Task: estimate the HSE06+D3 result for LuYMg₂O₄F₂ (space group R3m, no. 160).
Answer: magnetic moment 0.0 μB/atom

Task: estimate the r2SCAN result for Tl₃Sb₃O₁₁ (space group R3̄, no. 148) (remark: the magnetic order is undecided).
Answer: magnetic moment 0.0 μB/atom